r2SCAN meta-GGA run on Ga2Au3Rb (space group Pnma) finished: magnetic moment = 0.0 μB/atom
r2SCAN meta-GGA run on CdPd5S (space group P4/mmm) finished: magnetic moment = 0.0 μB/atom
HSE06 hybrid DFT run on Mo12VIn11O48 (space group Cmmm) (remark: the magnetic order is undecided) finished: magnetic moment = 0.2 μB/atom
r2SCAN+U run on MoCeF6 (space group Fm-3m) (remark: the magnetic order is undecided) finished: magnetic moment = 0.0 μB/atom
r2SCAN meta-GGA run on Al4Ga3Ni3 (space group Im-3m) finished: magnetic moment = 0.0 μB/atom
r2SCAN+rVV10 run on VTe4 (space group P4/mcc) finished: magnetic moment = 0.0 μB/atom
HSE06 hybrid DFT run on BaTa2O6 (space group Pmma) finished: magnetic moment = 0.0 μB/atom
HSE06 hybrid DFT run on BaI2·2H2O (space group C2/c) finished: magnetic moment = 0.0 μB/atom
r2SCAN meta-GGA run on NbErN2 (space group Pnma) (remark: 4f moments left out) finished: magnetic moment = 0.0 μB/atom
rev-vdW-DF2 run on Ge3As2P (space group C2/m) finished: magnetic moment = 0.0 μB/atom
r2SCAN meta-GGA run on Hg2ZnS3 (space group Cmc21) finished: magnetic moment = 0.0 μB/atom
r2SCAN meta-GGA run on V2ThBaO8 (space group I-4m2) finished: magnetic moment = 0.0 μB/atom